{"formula": "orthorhombic ordered Cd0.5Zn0.5S(110) surface", "sg": "Pmn21, orthorhombic", "case": "film thickness 3.4 Å", "xc": "MACE-MPA-0 (machine-learned potential)", "E_surf [J m⁻²]": 0.23}
{"formula": "tetragonal AgCu3(110) surface", "sg": "P4/mmm, tetragonal", "case": "film thickness 11.4 Å", "xc": "PBEsol", "calculated band gap [eV]": 0.00}
{"formula": "tetragonal Co2PtPd(100) surface", "sg": "P4/nmm, tetragonal", "case": "film thickness 5.3 Å", "xc": "HSE06", "remark": "doubtful", "work function [eV]": 4.70}
{"formula": "monoclinic Ba3LaO4", "sg": "C2/m, monoclinic", "xc": "SevenNet-0 (machine-learned potential)", "volume [Å³ per atom]": 20.9}
{"formula": "monoclinic barium metavanadate(010) surface", "sg": "C2/m, monoclinic", "case": "film thickness 5.6 Å", "xc": "HSE06", "remark": "doubtful: it includes the strain energy of another functional's geometry", "E_surf [J m⁻²]": 0.14}
{"formula": "trigonal TlCdInBr6", "sg": "P312, trigonal", "xc": "PBEsol", "calculated band gap [eV]": 2.17}
{"formula": "tetragonal Cs2SnCl2I2(100) surface", "sg": "I4/mmm, tetragonal", "case": "film thickness 8.3 Å", "xc": "PBEsol+D3", "remark": "doubtful: it includes the strain energy of another functional's geometry", "E_surf [J m⁻²]": 0.27}
{"formula": "Ta4SnC2As", "sg": "P-6m2", "case": "neutral Ta interstitial, 32-atom cell", "xc": "HSE06", "D(E) averaged from about 0.4 eV below to about 0.4 eV above EF [states/eV per atom]": 0.296}
{"formula": "tetragonal HfAgGe2(100) surface", "sg": "P4/nmm, tetragonal", "case": "film thickness 3.8 Å", "xc": "r2SCAN", "average distance from each atom to its closest neighbor [Å]": 2.593, "distance between the top and bottom atomic planes of the slab [Å]": 2.781, "minimum nearest-neighbour distance [Å]": 2.537}
{"formula": "monoclinic Ag3Al(001) surface", "sg": "C2/c, monoclinic", "case": "film thickness 9.4 Å", "xc": "HSEsol", "work function [eV]": 4.62}
{"formula": "monoclinic HfVS2Se2", "sg": "Cm, monoclinic", "xc": "PET-OMat-S (machine-learned potential)", "remark": "doubtful: it includes the strain energy of another functional's geometry", "enthalpy of formation [eV per atom]": -1.05}
{"formula": "hexagonal SrCo2Al9", "sg": "P6/mmm, hexagonal", "case": "substitutional Pt impurity at the Co site, substitution level 1/4", "xc": "SG4", "D(E) averaged from about 0.4 eV below to about 0.4 eV above EF [states/eV per atom]": 0.240}
{"formula": "monoclinic Rb4PtAsP", "sg": "C2/m, monoclinic", "xc": "mTASK", "D(E) averaged from about 0.4 eV below to about 0.4 eV above EF [states/eV per atom]": 0.775}
{"formula": "GdS2", "sg": "P21/c", "xc": "PBEsol+SOC", "highest spin moment of any atom [μ_B]": 6.727, "largest absolute orbital contribution to an atom's magnetic moment [μ_B]": 0.038}
{"formula": "cubic Zr4Ni7Ge6", "sg": "Im-3m, cubic", "case": "substitutional Sb impurity at the Ge site, substitution level 1/12", "xc": "HSE12s", "D(E) averaged from about 0.4 eV below to about 0.4 eV above EF [states/eV per atom]": 0.601}
{"formula": "monoclinic lutetium orthovanadate", "sg": "C2/c, monoclinic", "case": "substitutional Fe impurity at the vanadium site, substitution level 1/4", "xc": "r2SCAN", "total magnetization of the cell [μ_B]": 3, "highest spin moment of any atom [μ_B]": 2.198}
{"formula": "YRhAu2", "sg": "I-4m2", "case": "neutral Rh-on-Au antisite (site 2 of 2), 32-atom cell", "xc": "PBEsol", "D(E) averaged from about 0.4 eV below to about 0.4 eV above EF [states/eV per atom]": 0.590}
{"formula": "hexagonal Cs3PoSe", "sg": "P-6, hexagonal", "case": "neutral vacant Po site (site 2 of 2), simulation box of 30 atoms", "xc": "r2SCANh", "remark": "doubtful: the run may have ended in a false, metastable or unconverged electronic or spin state", "calculated max. energy gap near EF [eV]": 0.733, "total magnetization of the cell [μ_B]": 2, "highest spin moment of any atom [μ_B]": 0.099}
{"formula": "tetragonal Mg3Si2", "sg": "P4/mbm, tetragonal", "case": "neutral vacant Mg site (4-fold site), supercell size: 40 atoms, chemical potential limit: Si-rich", "xc": "r2SCAN+SOC", "remark": "doubtful: it includes the strain energy of another functional's geometry", "E_f [eV]": 1.13}
{"formula": "Mg2NbIr", "sg": "F-43m", "case": "(110) surface, 18.0 Å film", "xc": "PET-OMat-S (machine-learned potential)", "E_surf [J m⁻²]": 1.48}
{"formula": "Cd2HgZnS4", "sg": "I-42m", "xc": "MACE-MPA-0 (machine-learned potential)", "bulk modulus B [GPa]": 54}
{"formula": "Sc2SbSe", "sg": "Pnma", "case": "(100) surface, 16.9 Å film", "xc": "HSE06", "calculated band gap [eV]": 0.00}
{"formula": "rhombohedral Mo6TlS8", "sg": "R-3, rhombohedral", "xc": "rSCAN", "D(E) averaged from about 0.4 eV below to about 0.4 eV above EF [states/eV per atom]": 0.592}
{"formula": "monoclinic ordered SrNiSn1.75Si0.25", "sg": "Cm, monoclinic", "xc": "SOGGA11", "remark": "doubtful: it includes the strain energy of another functional's geometry", "ΔH_mix relative to SrNiSi2 (Cmcm) and SrNiSn2 (Cmcm) [meV per atom]": 9.399}
{"formula": "tetragonal ordered Cd0.2Zn0.8O", "sg": "I-4, tetragonal", "xc": "PBEsol", "volume [Å³ per atom]": 12.5}
{"formula": "HfPd2Au6", "case": "film with its surfaces parallel to the (100) planes, thickness ≈ 12 Å, indices referred to the ordered cell, Cu substituted for the outermost Au", "xc": "r2SCAN", "D(E) averaged from about 0.2 eV below to about 0.2 eV above EF [states/eV per atom]": 0.398}
{"formula": "CrNiF6", "sg": "R-3", "xc": "r2SCAN+rVV10", "calculated max. energy gap near EF [eV]": 1.626, "calculated HOMO-LUMO energy gap ΔEHL [eV]": 0.305}
{"formula": "triclinic ordered Ge1.25Si1.75C", "sg": "P1, triclinic", "case": "neutral vacant Ge site (site 4 of 5), simulation box of 32 atoms", "xc": "r2SCAN", "maximum host-atom displacement Δr_max [Å]": 2.177}
{"formula": "tetragonal ordered Mg0.5Cd0.25Zn0.25O", "sg": "P4/mmm, tetragonal", "case": "neutral vacant Mg site (site 2 of 2), simulation box of 32 atoms", "xc": "r2SCAN+rVV10", "remark": "doubtful: the moment doesn't fit the electron count, so bands are partly filled on this k-mesh", "calculated max. energy gap near EF [eV]": 1.715, "calculated HOMO-LUMO energy gap ΔEHL [eV]": 0.000}
{"formula": "monoclinic ordered In0.5Ga0.5P0.75As0.25(010) surface", "sg": "Cm, monoclinic", "case": "film thickness 8.1 Å", "xc": "HISS", "calculated band gap [eV]": 2.52}
{"formula": "tetragonal Sc2HfIn3", "sg": "P4/mmm, tetragonal", "case": "neutral Hf-on-In antisite defect (next to 4 Hf, 4 In and 4 Sc), simulation box of 24 atoms", "xc": "r2SCAN", "mean outward relaxation of the nearest neighbours around the defect [Å]": -0.012, "maximum host-atom displacement Δr_max [Å]": 0.032}
{"formula": "Ru3Co5Si8", "sg": "R3", "case": "Pt substituting for Co (next to 7 Si), 1 in 10", "xc": "LDA", "remark": "doubtful: the average over energy may be far from the value at the Fermi level itself, and can even change the other way", "D(E) averaged from about 0.4 eV below to about 0.4 eV above EF [states/eV per atom]": 0.583}